Computed values

| compound | case | theory | remark | reactant complex energy with respect to the isolated molecule and the empty glass [eV] |
|---|---|---|---|---|
| borosilicate glass with four B to 15 Si (modelled as Si30B8O72) | reaction Si-O + H2O → Si-OH + H-O of one molecule with one Si-O bond, at one 1.63 Å bond picked as typical, with the attacked Si bonded to 4 O, and the leaving O to 2 Si at an angle of 140° to the bond | PBE0-D3(BJ) on r2SCAN+rVV10 geometries | not checked against measurements; the glass is a bond-switching model | -0.41 |